Calculated properties

When N on O's site in amorphous InGaZnO4 (at an O site originally bonded to Ga at 1.89 Å, Zn at 2.07 Å, In at 2.13 Å, Zn at 2.15 Å) is calculated with HSE06 hybrid DFT (remark: a learned potential made the glass; not checked against measurements, and a related check on crystals missed; a single hole may be bound too weakly; one site in one model), the transition level below conduction band (+1/0) is 0.65 eV, the transition level below conduction band (0/-1) is 0.62 eV, the transition level above valence band (+1/0) is 1.83 eV and the transition level above valence band (0/-1) is 1.86 eV.